Q: What does r²SCAN+rVV10 give for the short-circuited Al/PbTiO3/Al heterostructure (tetragonal P4mm film, all layers (001)-oriented) (16 cation planes thick, ending in TiO2 below and PbO above, fcc Al strained to fit the film, abrupt single-domain model, polarized away from the top interface, planes counted from the interface that the polarization points away from) (remark: not checked against measurements; an electrode reconstructed)?
A: The layer-averaged cation Bader charge (cation layer 13) is 1.42 e, the layer-averaged cation Bader charge (cation layer 14) is 2.26 e, the layer-averaged cation Bader charge (cation layer 15) is 1.42 e and the layer-averaged cation Bader charge (cation layer 16) is 1.87 e.